* elpasolite Cs2NaLaBr6 [Fm-3m]: r2SCAN+rVV10 formation energy -2.11 eV/atom
* CrMnF₆ [P2/m]: r2SCAN+U magnetic moment 0.88 μB/atom